Computed values

- amorphous HfO2 with 6.7 OH/nm², (cyclopentadienyl)tris(dimethylamido)hafnium adsorbed on a full inhibitor layer of 1,3-dimethylimidazol-2-ylidene (bound by IMe + H* → C5H9N2*; 0.8 per nm²), 1.19 nm² cell, gas at 10 Pa: transition-state theory on r2SCAN+rVV10 (remark: not checked against measurements; it binds more strongly between the inhibitors; one patch of a glass that a learned potential made; with estimated vibrations) log10 of the fractional coverage of physisorbed or chemisorbed intact molecules in equilibrium with the gas at 250 °C, not counting reactions -6.4
- clean W(110) surface, reaction [C6H5S]* + HfCl4 → Cl* + [C6H5S]HfCl3* at a full inhibitor layer of benzenethiol (bound by PhSH → C6H5S* + ½ H2; 2.0 per nm²), less one molecule per cell,, 1.48 nm² cell, gas at 10 Pa: transition-state theory on rev-vdW-DF2//r2SCAN+rVV10 (remark: not checked against measurements; a higher saddle may lie on the way; the product can fall back, so it assumes a further step that takes 1 s; with estimated vibrations) log10 of the net turnover frequency in s⁻¹ at 150 °C, neglecting competing reactions -8.8, log10 of the net turnover frequency in s⁻¹ at 250 °C, neglecting competing reactions -7.1, log10 of the net turnover frequency in s⁻¹ at 350 °C, neglecting competing reactions -6.0
- clean TiN(100), reaction Ru(cymene)(chd) → Ru(cymene)* + chd* (Ru(cymene)(chd) = (1,3-cyclohexadiene)(p-cymene)ruthenium) at a full inhibitor layer of acetylacetone (enol) (bound by Hacac → C5H7O2* + ½ H2; 3.4 per nm²), less one molecule per cell,, 1.78 nm² cell, gas at 10 Pa: transition-state theory on rev-vdW-DF2//r2SCAN+rVV10 (remark: not checked against measurements; from a constrained structure, not a true saddle; its electronic state is in doubt; with estimated vibrations) log10 k_fwd (k_fwd in s⁻¹, adsorbed reactant) at 250 °C -36.7
- clean Cu(110) surface, reaction [C4H9S]* + MoCl5 → Cl* + [C4H9S]MoCl4 at a full inhibitor layer of butanethiol (bound by BuSH → C4H9S* + ½ H2; 5.6 per nm²), less one molecule per cell,, 1.08 nm² cell: optB88-vdW//r2SCAN+rVV10 (remark: not checked against measurements; from a constrained structure, not a true saddle; the top may be a constrained point on the way into the layer) E_TS relative to the separated reactants -0.99 eV
- clean Ru(0001) surface, HfCl4 adsorbed on a full inhibitor layer of ethanol (bound by EtOH → C2H5O* + ½ H2; 5.7 per nm²), 1.57 nm² cell: rev-vdW-DF2//r2SCAN+rVV10 (remark: not checked against measurements; it binds more strongly between the inhibitors) energy change on adsorption of the intact molecule (negative if bound) -0.31 eV
- amorphous SiO2 with 4.1 OH per nm², reaction [C6H5O3P]H* + MoO2Cl2 → [C6H5O3P]MoO2Cl* + HCl at a full inhibitor layer of phenylphosphonic acid (bound by PhPO3H2 + OH* → PC6H6O3* + H2O; 3.4 per nm²), less one molecule per cell,, 1.45 nm² cell: ωB97M-V//r2SCAN+rVV10 (remark: not checked against measurements; a chelated product may be lower; one patch of a glass that a learned potential made; the slab has a lower form) reaction energy with the products still adsorbed, referenced to the separated reactants -0.62 eV, ΔE_r for non-interacting reactants going to non-interacting products -0.36 eV